Computed values

unpassivated Ge(111)-2×2 surface with germanium adatoms, reaction Sb(CH3)3(g) → Sb(CH3)2* + CH3* (dissociative adsorption; Sb(CH3)2 goes to the Ge adatom and CH3 to the Ge rest atom) at an adatom and the nearest rest atom (bare Ge and bare Ge), 1.66 nm² cell / r2SCAN+rVV10 / d_Sb-Ge (new bond, final state): 2.67 Å / d_C-Ge (new bond, final state): 1.97 Å